We ran PBE+D3(BJ) on HfCl4 (space group P2/c, No. 13) (-1% uniaxial strain along [100]) and found that its low-frequency dielectric constant is 6.
In experiments on unstrained AlPO4 (phase not stated), the static permittivity is 3 (microwave dielectric ceramic). We ran DFT (PBEsol) on AlPO4 (space group I-4, No. 82) (-2% biaxial strain in the (001) plane) and found that its low-frequency dielectric constant is 4.
When KCaCO3F (space group P-6m2, No. 187) (on the lattice of KSrCO3F) is calculated with r2SCAN meta-GGA, the low-frequency dielectric constant is 11.
When ZnSn3O4 (space group I4mm, No. 107) (+2% uniaxial strain along [001], other dimensions held) is calculated with PBE+D3(BJ), the low-frequency dielectric constant is 16.
In the lab, Si3N4 (phase not stated) shows a static permittivity of 7 (298 K). We ran DFT (PBE) on cubic Si3N4 and found that its low-frequency dielectric constant is 13.
When GaY2N3 (space group P3m1) is calculated with DFT (PBE) (remark: doubtful), the low-frequency dielectric constant is 15.
We ran DFT (PBEsol) on SnSi3C4 (space group P-43m, No. 215) (+1% biaxial strain in the (111) plane) and found that its low-frequency dielectric constant is 12.
When SrF2 (Fm-3m) is measured, the static permittivity is 6.2 (fluorite, 298 K). When cubic SrF2 (space group Fm-3m, No. 225) is calculated with DFT (PBEsol), the low-frequency dielectric constant is 7.